Calculated properties

PBE gives Al<sub>2</sub>InAsSb<sub>2</sub> (P3m1, trigonal) (on the lattice of GaAl2AsSb2) (remark: doubtful) a shear modulus (Hill average) of 23.01 GPa, a Young's modulus (Hill average) of 61.64 GPa, an elastic constant C11 of 96.20 GPa, an elastic constant C12 of 53.72 GPa, an elastic constant C13 of 41.52 GPa and an elastic constant C33 of 111.1 GPa.

r²SCAN gives manganese diboride (P6/mmm, hexagonal) (remark: not the ground state; doubtful) a shear modulus (Hill average) of 109.8 GPa, a Young's modulus (Hill average) of 267.3 GPa, an elastic constant C11 of 462.6 GPa, an elastic constant C12 of 206.5 GPa, an elastic constant C13 of 36.74 GPa and an elastic constant C33 of 173.4 GPa.

PET-OMat-S (machine-learned potential) predicts that Pd<sub>2</sub>CoSi<sub>6</sub> (Immm, orthorhombic) has a shear modulus (Hill average) of 18.33 GPa, a Young's modulus (Hill average) of 52.60 GPa, a Poisson's ratio (Hill average) of 0.435, a longitudinal speed of sound in a polycrystal of 5.409 km/s, a transverse speed of sound in a polycrystal of 1.836 km/s and an elastic Debye temperature of 252.4 K.

PET-OMat-S (machine-learned potential) predicts that CoMoSi2 (P4/mmm) has a shear modulus (Hill average) of 73.81 GPa, a Young's modulus (Hill average) of 197.1 GPa, a Poisson's ratio (Hill average) of 0.335, a longitudinal speed of sound in a polycrystal of 6.528 km/s, a transverse speed of sound in a polycrystal of 3.249 km/s and an elastic Debye temperature of 467.3 K.

LDA predicts that Sn2GeSeTe2 (P-3m1) (remark: doubtful) has a shear modulus (Hill average) of 37.20 GPa, a Young's modulus (Hill average) of 91.76 GPa, an elastic constant C11 of 105.0 GPa, an elastic constant C12 of 23.98 GPa, an elastic constant C13 of 43.12 GPa and an elastic constant C33 of 85.69 GPa.

PET-OMat-S (machine-learned potential) predicts that La2FeAlO6 (R-3) has a shear modulus (Hill average) of 90.87 GPa, a Young's modulus (Hill average) of 188.2 GPa, an elastic constant C11 of 186.1 GPa, an elastic constant C12 of 8.41 GPa, an elastic constant C13 of 0.22 GPa and an elastic constant C33 of 219.2 GPa.

LDA predicts that SnBaO<sub>2</sub> (P4mm, tetragonal) has a shear modulus (Hill average) of 36.03 GPa, a Young's modulus (Hill average) of 92.89 GPa, an elastic constant C11 of 134.8 GPa, an elastic constant C12 of 96.22 GPa and an elastic constant C13 of 58.81 GPa.

SevenNet-l3i5 (machine-learned potential) gives Ba2PbSnO6 (P4/mmm) a shear modulus (Hill average) of 72.81 GPa, a Young's modulus (Hill average) of 181.6 GPa, an elastic constant C11 of 217.1 GPa, an elastic constant C12 of 80.56 GPa, an elastic constant C13 of 64.33 GPa and an elastic constant C33 of 225.6 GPa.

PET-MAD-S 1.6 (machine-learned potential) gives YH<sub>2</sub>F (P4/mmm, tetragonal) a shear modulus (Hill average) of 21.12 GPa, a Young's modulus (Hill average) of 55.47 GPa, an elastic constant C11 of 100.3 GPa, an elastic constant C12 of 8.52 GPa, an elastic constant C13 of 6.36 GPa and an elastic constant C33 of 233.7 GPa.

PET-OMat-S (machine-learned potential) gives In<sub>4</sub>Cu<sub>7</sub>Co (P-3m1, trigonal) a shear modulus (Hill average) of 16.78 GPa, a Young's modulus (Hill average) of 47.81 GPa, an elastic constant C11 of 167.7 GPa, an elastic constant C12 of 89.92 GPa, an elastic constant C13 of 66.42 GPa and an elastic constant C33 of 172.8 GPa.

PET-MAD-S 1.6 (machine-learned potential) predicts that Pb<sub>6</sub>SeTe<sub>5</sub> (P2/m, monoclinic) has a shear modulus (Hill average) of 20.52 GPa, a Young's modulus (Hill average) of 52.49 GPa, a Poisson's ratio (Hill average) of 0.279, a longitudinal speed of sound in a polycrystal of 2.907 km/s, a transverse speed of sound in a polycrystal of 1.609 km/s and an elastic Debye temperature of 164.4 K.

PBE predicts that ordered Mg<sub>0.25</sub>Cd<sub>0.5</sub>Hg<sub>0.25</sub>Se (Pmm2, orthorhombic) has a shear modulus (Hill average) of 14.97 GPa, a Young's modulus (Hill average) of 40.38 GPa, a Poisson's ratio (Hill average) of 0.348, a longitudinal speed of sound in a polycrystal of 3.443 km/s and a transverse speed of sound in a polycrystal of 1.661 km/s.